Task: estimate the r2SCAN result for Cd6S5Se [R3m].
Answer: calculated smallest direct gap 1.201 eV